Formula	Symmetry	System	Theory	Remark	ΔE$_{f}$ [eV per atom]
Hg$_{3}$Zn$_{5}$S$_{6}$Te$_{2}$	P3m1	-	HSE06	-	-0.57
Ca$_{2}$Pb$_{2}$SbPAs$_{2}$	P1	-	PBEsol	-	-0.30
ZrW$_{2}$MoC$_{4}$	C2/m	-	rMS-RPBEl	doubtful: it includes the strain energy of another functional's geometry	-0.08
OsNi$_{12}$Ga$_{3}$	P4/mmm	-	PBEsol	-	-0.22
TaNbN	P4/nmm	-	BEEF-vdW	-	-0.65
ZrCu$_{4}$Cd	F$\bar{4}$3m	-	RPA@r²SCAN	-	-0.17
SrLa$_{2}$HfO$_{6}$	R$\bar{3}$	-	MACE-MPA-0+D3(BJ) (machine-learned potential)	-	-3.57
double perovskite Ca$_{2}$CoTeO$_{6}$	-	spins ferromagnetic	N12	doubtful: it includes the strain energy of another functional's geometry	-1.85